cubic LaPdSi [P213]; DFT (PBEsol); formation energy per atom: -0.92 eV per atom
KNb3O7 [Pmmm]; DFT (PBEsol); formation energy per atom: -2.58 eV per atom
tetragonal RbRhP [P4/nmm]; r²SCAN+rVV10; formation energy per atom: -0.70 eV per atom
Ca2LaPd [Pnma]; DFT (r2SCAN); formation energy per atom: -0.40 eV per atom
tetragonal LiNiSb [P4/nmm]; DFT (r2SCAN); formation energy per atom: -0.41 eV per atom
monoclinic TlNbO4 [P2/c]; DFT (r2SCAN); formation energy per atom: -2.04 eV per atom
tetragonal Li2BaGeO4 [I-42m]; hybrid DFT (HSE06); formation energy per atom: -2.25 eV per atom
monoclinic CdSb7As [Cm]; r²SCAN+rVV10; formation energy per atom: 0.00 eV per atom
SrAg2 [Imma]; DFT (r2SCAN); formation energy per atom: -0.29 eV per atom
Mg5SiSb2 [R-3m]; r²SCAN+rVV10; formation energy per atom: -0.38 eV per atom
rhombohedral TlRhSe2 [R-3m]; r²SCAN+rVV10; formation energy per atom: -0.46 eV per atom
tetragonal TiNbRhH2 [P4/nmm]; DFT (r2SCAN); formation energy per atom: -0.48 eV per atom
orthorhombic RbH2I2Br [Imm2]; r²SCAN+rVV10; formation energy per atom: -0.60 eV per atom
tetragonal LiLaI4 [I41/a]; r²SCAN+rVV10; formation energy per atom: -1.60 eV per atom
orthorhombic SrCuSF [Cmme]; DFT (r2SCAN); formation energy per atom: -2.29 eV per atom
elpasolite K2NaScF6 [Fm-3m]; HSE06+D3; formation energy per atom: -3.52 eV per atom